| Formula | Symmetry | Theory | Mean linear thermal expansion at 300 K in the full quasi-harmonic approximation by r2SCAN [10⁻⁶/K] | Share of the positive part of the expansion at 300 K that modes with a negative Grüneisen parameter cancel, by r2SCAN [%] | Mismatch between 17 × 10⁻⁶/K and the mean linear thermal expansion at 300 K by r2SCAN [10⁻⁶/K] |
|---|---|---|---|---|---|
| Na5Nd4Si4O16F | I-4 | r²SCAN | 12.5 | 1 | 5.3 |